Simulation summary

Within r²SCAN, C dopant in an interstitial position at the Σ5 [001](310) symmetric tilt grain boundary in RhAl of CsCl type (preferred interstitial site, areal solute density 1/0.84 nm⁻²) (remark: not checked against measurements) is found to have a segregation energy referenced to an interstitial site in bulk RhAl (negative values favor segregation) of -2.97 eV.

interstitial C at the RhAl(110)/O-terminated α-quartz SiO2(0001) interface (A = 1.25 nm² per solute, coincidence lattice of 10:6 surface meshes, azimuthal rotation 0°, SiO2 strained by 0.9% and -1.1%) was studied in RPBE (remark: not checked against measurements; an idealized interface, with no sites tried inside the SiO2; the partner has distorted), where its energy of the solute at its most stable segregation site minus that at an interstitial site in bulk RhAl equals -3.61 eV.